r²SCAN with HSE06 band edges run on Y2O2(O2) [C2/m], Cl on O's site, site 4i at 0.41 0 0.56 finished: zero-phonon line (ZPL) for electron capture at q = 0 = 3.13 eV, Franck–Condon relaxation energy on electron trapping by the 0 charge state = 1.50 eV, ⟨ħω⟩ (e⁻ capture, initial q = 0) = 49 meV, S (Huang–Rhys, lower bound) for e⁻ capture at q = 0 = 30.6, classical electron capture barrier for charge state 0 = 0.45 eV, PL peak position for radiative electron capture by the 0 charge state = 1.63 eV
r²SCAN with HSE06 band edges run on 21R-SiC [R3m], Si vacancy, site 3a at 0 0 0.62 finished: zero-phonon energy for hole capture at a centre of charge +1 = 1.50 eV, relaxation energy for hole capture in charge state +1 = 0.26 eV, mean energy of the phonons coupled to hole capture by a centre of charge +1 = 94 meV, lower bound on the Huang–Rhys factor S for hole capture in charge state +1 = 2.8, classical barrier height Eb for nonradiative h⁺ capture at q = +1 = 1.47 eV, luminescence peak if a centre of charge +1 captures a hole radiatively = 1.24 eV
r²SCAN+rVV10 with HSE06 band edges run on hafnium(IV) iodide [C2/c], scandium-for-hafnium substitution (Sc(Hf)) (remark: further charges may be stable) finished: zero-phonon line (ZPL) for electron capture at q = 0 = 1.68 eV, Franck–Condon relaxation energy on electron trapping by the 0 charge state = 0.75 eV, ⟨ħω⟩ (e⁻ capture, initial q = 0) = 16 meV, S (Huang–Rhys, lower bound) for e⁻ capture at q = 0 = 48.3, classical electron capture barrier for charge state 0 = 0.29 eV, PL peak position for radiative electron capture by the 0 charge state = 0.93 eV
r²SCAN with HSE06 band edges run on Sr₂CaMoO₆ [P2₁/c], lanthanum-for-strontium substitution (La(Sr)) (remark: further charges may be stable; Its formation energy is below zero at every Fermi level, so either the crystal takes up this defect in bulk, or a competing phase that would limit it isn't listed) finished: zero-phonon energy for hole capture at a centre of charge 0 = 3.11 eV, relaxation energy for hole capture in charge state 0 = 0.85 eV, mean energy of the phonons coupled to hole capture by a centre of charge 0 = 76 meV, lower bound on the Huang–Rhys factor S for hole capture in charge state 0 = 11.2, classical barrier height Eb for nonradiative h⁺ capture at q = 0 = 1.49 eV, luminescence peak if a centre of charge 0 captures a hole radiatively = 2.26 eV